| Compound | Space group | System | Method | Remark | Result | expt. |
|---|---|---|---|---|---|---|
| triclinic KHSO$_{3}$ | P$\bar{1}$, no. 2 | using the KHSeO$_{3}$ cell parameters | r2SCAN meta-GGA | doubtful | hole conductivity effective mass (directional harmonic mean) 4.173 m_e | - |
| Al4Se4TeS | Pmm2 | +1.5% biaxial strain in the (100) plane | GGA-PBEsol | doubtful | hole conductivity effective mass (directional harmonic mean) 1.488 m_e | - |
| orthorhombic CFN | Imm2, no. 44 | - | rSCAN | doubtful | hole conductivity effective mass (directional harmonic mean) 4.119 m_e | - |
| triclinic Mg$_{3}$ZnIn$_{2}$P$_{2}$N$_{8}$ | P1, no. 1 | using the Mg$_{3}$ZnGa$_{2}$P$_{2}$N$_{8}$ cell parameters | r2SCAN meta-GGA | - | hole conductivity effective mass (directional harmonic mean) 1.246 m_e | - |
| monoclinic C$_{26}$H$_{20}$N$_{2}$O$_{4}$Te$_{4}$ | C2/c, no. 15 | - | r²SCAN+D3(BJ) | - | hole conductivity effective mass (directional harmonic mean) 6.030 m_e | - |
| C8H7SbO2 | P21 | - | HSE06+D3(BJ) | doubtful | hole conductivity effective mass (directional harmonic mean) 4.745 m_e | - |
| monoclinic CaZrSi$_{2}$O$_{7}$ | C2, no. 5 | - | HLE16 | doubtful | hole conductivity effective mass (directional harmonic mean) 3.656 m_e | - |
| tetragonal P$_{3}$Cl$_{14}$Br | I4/m, no. 87 | -2% strain applied along the [110] axis | GGA-PBEsol | doubtful | hole conductivity effective mass (directional harmonic mean) 3.710 m_e | - |
| rhombohedral Sr$_{2}$TeCl$_{2}$ | R$\bar{3}$m, no. 166 | - | SCAN+rVV10 | - | hole conductivity effective mass (directional harmonic mean) 0.713 m_e | - |
| CTe2 | P42/mnm | - | rVV10 | - | hole conductivity effective mass (directional harmonic mean) 0.439 m_e | - |
| 21R-SiC | - | sheared by +6.75% between the [1$\bar{1}$00] and [11$\bar{2}$0] axes | GFN1-xTB (tight binding) | - | hole conductivity effective mass (directional harmonic mean) 1.001 m_e | unstrained SiC (phase not stated): hole mass 1 m_e |
| C6H4ClNO2 | P-1 | at 1.5 GPa | rVV10 | doubtful: two programs disagree under rVV10 | hole conductivity effective mass (directional harmonic mean) 2.841 m_e | - |
| Cd2HgBeTe4 | Cm, monoclinic | - | SCAN+rVV10 | - | hole conductivity effective mass (directional harmonic mean) 0.158 m_e | - |
| monoclinic C$_{10}$H$_{6}$Ga$_{2}$F$_{4}$N$_{4}$ | C2/m, no. 12 | +1.5% strain applied along the [001] axis | r²SCAN+D3(BJ) | doubtful | hole conductivity effective mass (directional harmonic mean) 3.424 m_e | - |
| rhombohedral Cd$_{4}$Pb$_{3}$S$_{6}$Se | R3m, no. 160 | using the Cd$_{4}$Hg$_{3}$S$_{6}$Se cell parameters | r2SCAN meta-GGA | - | hole conductivity effective mass (directional harmonic mean) 1.262 m_e | - |
| orthorhombic WO$_{3}$ | Pbcn, no. 60 | pressure: 12 GPa | r²SCAN+SOC | doubtful: the result may have an error that comes from the set-up or the analysis | hole conductivity effective mass (directional harmonic mean) 3.959 m_e | - |
| CaMgTi4O10 | Amm2 | -1% uniaxial strain along [001] | r²SCAN+D3(BJ) | - | hole conductivity effective mass (directional harmonic mean) 2.513 m_e; E$_{strain}$ 0.451 meV/atom; tension-positive uniaxial stress -1.058 GPa | - |
| tetragonal Pb$_{2}$Ca$_{2}$Sb$_{2}$Se | I4/mmm, no. 139 | - | r2SCAN meta-GGA | - | hole conductivity effective mass (directional harmonic mean) 0.174 m_e | - |
| ZrMnO4 | P21/c | at 6 GPa | r2SCAN meta-GGA | doubtful | hole conductivity effective mass (directional harmonic mean) 2.669 m_e | - |
| tetragonal ordered Mg$_{0.5}$Cd$_{0.5}$Se | P$\bar{4}$m2, no. 115 | - | GGA-PBEsol | - | hole conductivity effective mass (directional harmonic mean) 0.348 m_e; G$_{VRH}$ 15.10 GPa; modulus of elasticity (Hill average) 41.17 GPa; elastic stiffness constant C$_{11}$ 75.59 GPa; elastic stiffness constant C$_{12}$ 31.44 GPa | - |
| rhombohedral magnesium cadmium mercury selenide MgCdHg$_{2}$Se$_{4}$ | R3m, no. 160 | - | mBJ | - | hole conductivity effective mass (directional harmonic mean) 0.270 m_e | - |
| Al8P7As | Fmm2 | - | r²SCAN+D3(BJ) | - | hole conductivity effective mass (directional harmonic mean) 0.354 m_e | - |
| trigonal Bi$_{2}$GeN$_{2}$O$_{2}$ | P$\bar{3}$m1, no. 164 | - | SCAN | - | hole conductivity effective mass (directional harmonic mean) 1.002 m_e; median photon energy of the optical transitions 4.388 eV | - |
| C2N2O | Cmce | - | GGA-PBEsol | doubtful | hole conductivity effective mass (directional harmonic mean) 2.335 m_e | - |